Simulation summary

gas-phase MgCl(NiPr2) fragmentation yielding MgCl and NiPr2 by r²SCAN-D4//ωB97X-D3(BJ) (remark: not checked against measurements) => bond cleavage energy at 0 K 2.82 eV
the gas-phase dissociation BCl3(py) → BCl2(py) + Cl, py: pyridine by CCSD(T)//ωB97X-D3(BJ) (remark: not checked against measurements) => bond cleavage energy at 0 K 3.73 eV
gas-phase dissociation NbO(OH)(OiPr)2 → Nb(OH)(OiPr)2 + O by r²SCAN-D4//ωB97X-D3(BJ) (remark: not checked against measurements; a ground state's spin is unsure) => bond cleavage energy at 0 K 8.11 eV
the gas-phase dissociation GaF3(OMe2) → GaF3 + Me2O by CCSD(T)//ωB97X-D3(BJ) (remark: not checked against measurements) => bond cleavage energy at 0 K 1.36 eV
gas-phase dissociation CrO2(OiPr)2 → CrO2(OiPr) + OiPr by ωB97M-V//ωB97X-D3(BJ) (remark: not checked against measurements; the double hybrid and the other functionals disagree) => bond cleavage energy at 0 K 2.91 eV
the gas-phase dissociation TiH(iPr)3 → TiH(iPr)2 + iPr by r²SCAN-D4//ωB97X-D3(BJ) (remark: not checked against measurements) => bond cleavage energy at 0 K 2.23 eV
the gas-phase dissociation Hf(OMe)4(SMe2) → Hf(OMe)3(SMe2) + OCH3 by r²SCAN-D4//ωB97X-D3(BJ) (remark: not checked against measurements) => bond cleavage energy at 0 K 4.86 eV
gas-phase dissociation RhCp(CO)(thf) → Rh(CO)(thf) + Cp, thf: tetrahydrofuran by B2GP-PLYP-D3(BJ)//ωB97X-D3(BJ) (remark: not checked against measurements) => bond cleavage energy at 0 K 3.07 eV
the gas-phase dissociation Cr(CO)5(OH2) → Cr(CO)5 + H2O by PBE0-D3(BJ)//ωB97X-D3(BJ) (remark: not checked against measurements) => bond cleavage energy at 0 K 0.73 eV
gas-phase dissociation SeMe(NEt2) → SeMe + NEt2 by ωB97M-V//ωB97X-D3(BJ) (remark: not checked against measurements) => bond cleavage energy at 0 K 1.95 eV
gas-phase dissociation TePhCl → TeCl + Ph by CCSD(T)//ωB97X-D3(BJ) (remark: not checked against measurements) => bond cleavage energy at 0 K 2.73 eV
gas-phase dissociation Ti(NMe2)3(SMe) → Ti(NMe2)2(SMe) + NMe2 by r²SCAN-D4//ωB97X-D3(BJ) (remark: not checked against measurements) => bond cleavage energy at 0 K 3.37 eV
gas-phase dissociation Hf(vinyl)(NMe2)3 → Hf(vinyl)(NMe2)2 + NMe2 by r²SCAN-D4//ωB97X-D3(BJ) (remark: not checked against measurements) => bond cleavage energy at 0 K 3.89 eV
gas-phase dissociation MnCp(CO)(NCMe) → MnCp(CO) + MeCN, NCMe: acetonitrile by r²SCAN-D4//ωB97X-D3(BJ) (remark: not checked against measurements; a ground state's spin is unsure) => bond cleavage energy at 0 K 1.02 eV
gas-phase dissociation Ir(NMe2)2 → Ir(NMe2) + NMe2 by CCSD(T)//ωB97X-D3(BJ) (remark: not checked against measurements) => bond cleavage energy at 0 K 3.61 eV
gas-phase dissociation MoCpH(CO) → MoCpH + CO by CCSD(T)//ωB97X-D3(BJ) (remark: not checked against measurements; some of this molecule's thresholds have a large triples correction; a ground state's spin is unsure) => bond cleavage energy at 0 K 1.85 eV